First-principles data

Crystal  Space group  System  Functional  Remark  Result
gas-phase dissociative ionization e⁻ + ZrCl2(OEt) → ZrCl(OEt) + Cl⁺ + 2 e⁻  -  -  CCSD(T)//ωB97X-D3(BJ)  not checked against measurements; a ground state's spin is unsure  thermochemical reaction threshold ΔE(0 K) 18.32 eV
pristine W(110)  -  bis(cyclopentadienyl)dihydridomolybdenum adsorbed on a full inhibitor layer of butanethiol (bound by BuSH → C4H9* + S* + ½ H2; 2.7 per nm²), less one molecule per cell,, lateral cell area 1.48 nm², under 10 Pa of gas  transition-state theory on r2SCAN+rVV10  not checked against measurements; with estimated vibrations  log10 of the equilibrium site occupancy (fraction of sites) by the intact molecule at 250 °C, neglecting reactions 0.0
bare Cu(100)  -  ordered monolayer of the thiol C8H18S (R-SH → RS* + ½ H2, R = octyl), 4.51 molecules per nm², 2 per cell  r2SCAN+rVV10 on rev-vdW-DF2 geometries  this kind of calculation missed its lab check; without the metal adatoms that real thiolates bind; such changes were mostly too negative  ΔΦ -1.98 eV
A-La2O3  -  O_i-Si_La, charge-state-specific ground-state geometry  DD-r2SCAN  the pair may not be bound; not checked against measurements  (+1/−1) CTL above the VBM 2.02 eV; shift per unit pressure of the (+1/-1) defect level measured from the valence band edge, ET − EV -9 meV/GPa; pressure derivative of the (+1/-1) level depth below the conduction-band minimum 12 meV/GPa
cleavage of the VBr3–Br bond in gas-phase VBr4  -  -  ωB97M-V//ωB97X-D3(BJ)  not checked against measurements; unsure, as CCSD(T) disagrees  dissociation energy at 0 K 2.11 eV
Al(CH3)3 adsorbed on Mo(321)  -  -  rev-vdW-DF2  some starts fell apart, so it may be short-lived  vibrational zero-point energy change accompanying adsorption -0.01 eV; net adsorbate charge (Bader partitioning of the electron density) -0.22 e; work-function difference between the surface with and without the adsorbate, one adsorbate per 1.11 nm² -0.31 eV; highest harmonic vibrational frequency of the adsorbate 3000 cm^-1
wurtzite AlN with 8.33% Y on the cation sublattice, the Y atoms occupying only every other basal plane  -  stress-free Al44Y4N48 supercell, coherent polarization reversal via the layered hexagonal structure  r2SCAN  -  spontaneous polarisation along c, taken as half the switched charge 127.3 μC/cm²
4H-SiC  -  P_i defect, lowest-energy state along the hop path  HSE06  a rival form or path lies close; not checked against measurements  V_rel (q = -1, EF = VBM) 22.7 Å3; V_rel (q = -1, EF = CBM) 22.4 Å3
NbOI2-structured monolayer NbOCl2  -  biaxially strained by +4%, homogeneous polarization reversal with the lattice clamped  LDA  not checked against measurements  switching barrier 99.83 meV per 8-atom cell
monoclinic HfO2  -  La_Hf defect, spin magnetic moments of 1 and 0 μB in charge states 0 and -1, respectively  HISS  the host also self-traps holes; such values missed their lab check  Franck-Condon photoionization energy for hole release from charge 0 2.91 eV
alpha-quartz SiO2  P3_221, #154  Cu_Si defect, spin magnetic moments of 3 and 2 μB in charge states 0 and -1, respectively  HSE06  such barriers missed their lab check, and real ones can be far lower  Marcus barrier for valence-band hole capture by the -1 charge state 0.29 eV
diamond cubic Si  Fd-3m, #227  H_i-Fe_i, total magnetic moment 2 μB for q = +1 and 3 μB for q = 0, metastable configuration at q = 0  HISS  such values missed their lab check  Franck–Condon relaxation energy in charge state +1 after a vertical transition from charge state 0 0.45 eV; Franck–Condon relaxation energy in charge state 0 after a vertical transition from charge state +1 0.52 eV
bare TiN(100)  -  reaction [C4H7O]* + MoO2Cl2 → Cl* + [C4H7O]MoO2Cl* at a full inhibitor layer of butanal (bound by butanal → C4H7O* + ½ H2; 5.6 per nm²), 1.78 nm² cell  rev-vdW-DF2//r2SCAN+rVV10  not checked against measurements  ΔE_rxn (separated reactants → adsorbed products) -1.04 eV
hydroxylated monoclinic ZrO2(001), with 7.5 bridging OH per nm²  -  reaction O-Hf(NEtMe)3* + H2O → O-Hf(NEtMe)2(OH)* + HNEtMe (co-reactant's ligand exchange; following O-H* + Hf(NEtMe)4 → O-Hf(NEtMe)3* + HNEtMe; the grafted Hf is bonded to two O and one OH of the surface), 1.07 nm² cell  transition-state theory on RPBE//r2SCAN+rVV10  r2SCAN+rVV10 missed its lab check on barriers; a higher saddle may lie on the way; the barrier may be largely the molecule's release from another site  log10 of the reaction rate per free site in s⁻¹ from the gas at 1 Torr and 100 °C -5.5; log10 of the reaction rate per free site in s⁻¹ from the gas at 1 Torr and 200 °C -4.0; log10 of the reaction rate per free site in s⁻¹ from the gas at 1 Torr and 300 °C -3.0; log10 of the reaction rate per free site in s⁻¹ from the gas at 1 Torr and 400 °C -2.3; log10 k_ads→TS (k in s⁻¹) at 100 °C 3.0; log10 k_ads→TS (k in s⁻¹) at 200 °C 5.0
AlN(10-10), with one OH on each top Al and one H on each top N, after adsorbing 6.5 HCl per nm²  -  surface area of 0.93 nm² per cell  r2SCAN+rVV10  a rebuilt layer, which a real surface needn't reach; the starting surface has a lower form  E_vac(modified) − E_vac(unmodified), each relative to the potential deep in the slab 0.73 eV
N2* on Al-terminated θ-CuAl2(001)  -  -  r2SCAN+rVV10//rev-vdW-DF2  the same calculation in rev-vdW-DF2 missed its lab check; the surface itself rearranges  adsorption energy (negative values indicate binding) -0.38 eV; formation energy (reference species: NH3(g), H2(g)) 1.61 eV